[r2SCAN ΔSCF on r2SCAN+rVV10 geometries] hydroxylated monoclinic HfO2(-111), with 2.3 terminal OH and 2.3 bridging OH per nm², Hf atom (in C4H13HfN2; bonded to H and 2 N, and to 2 O of the surface) of the adsorbed product of the step O-Hf(NMe2)3* → O-HfH(NMe2)2* + MeN=CH2 (earlier: Hf(NMe2)4 binds at O-H and loses NMe2 as HNMe2), coverage 0.76 per nm² (remark: its lab check passed, but had no case like this; the product may have lower forms; less sure for a transition metal in a compound): core-level Hf 4f7/2 binding-energy shift (relative to the substrate's own line) = -0.76 eV, initial-state part of the Hf 4f7/2 shift (relative to the substrate's own line) = -0.78 eV, final-state (screening) part of the Hf 4f7/2 shift (relative to the substrate's own line) = 0.02 eV